## T-YTaO4 in I4_1/a, interstitial tantalum, in the growth that favours it most
r²SCAN with HSE06 band edges results
remark: further charges may be stable
energy of defect formation with the Fermi level at the gap centre: 1.65 eV

## monoclinic SrV2O6 in C2/m, silicon-on-vanadium substitution, in the growth that favours it most
r²SCAN with HSE06 band edges results
remark: The perfect crystal gains by a distortion that a defect or a carrier set off in another calculation, so it is probably unstable at 0 K, and these numbers are for the undistorted form
energy of defect formation with the Fermi level at the gap centre: 1.95 eV

## orthorhombic Sc2S3 in Fddd, gadolinium-on-scandium substitution, site 16g at 0.12 0.12 0.38, in the growth that favours it most
r²SCAN with HSE06 band edges results
energy of defect formation with the Fermi level at the gap centre: 0.35 eV

## monoclinic BaSn2O3 in C2/c, potassium-on-barium substitution, in the growth that favours it most
r²SCAN with HSE06 band edges results
energy of defect formation with the Fermi level at the gap centre: -0.07 eV

## monoclinic Zn4V2O9 in P2_1, manganese-on-zinc substitution, site 2a at 0.28 0.7 0.39, in the growth that favours it most
r²SCAN with HSE06 band edges results
energy of defect formation with the Fermi level at the gap centre: 0.31 eV

## monoclinic PtTeSe4 in C2/m, interstitial platinum, in the growth that favours it most
r²SCAN+rVV10 with HSE06 band edges results
remark: further charges may be stable
energy of defect formation with the Fermi level at the gap centre: 1.68 eV

## cubic MgCd3Te4 in P-43m, interstitial cadmium, in the growth that favours it most
r²SCAN+rVV10 with HSE06 band edges results
remark: further charges may be stable
energy of defect formation with the Fermi level at the gap centre: 0.98 eV

## delta-WO3, molybdenum-on-tungsten substitution, site 2i at 0.26 0.03 0.78, in the growth that favours it most
r²SCAN with HSE06 band edges results
energy of defect formation with the Fermi level at the gap centre: 0.06 eV